## low-density a-InGaZnO4 (ρ = 5.24 g/cm³), O atom (bonded to 2 In, 1 Ga and 1 Zn; 2.69 Å from the defect) at an O vacancy (charge 0; the missing O was bonded to 2 In and 2 Zn; nearest metals In at 2.1 Å, In at 2.1 Å, Zn at 2.5 Å, Zn at 2.6 Å and Ga at 3.7 Å)
DFT (r2SCAN) results
remark: not checked against measurements; a learned potential made the glass; includes a lasting rearrangement of the glass; with the core hole its sign may differ
ΔEB(O 1s, initial state) with respect to the pristine-film O average: 1.03 eV
initial-state ΔBE(O 1s) vs. the same atom without the defect: -0.12 eV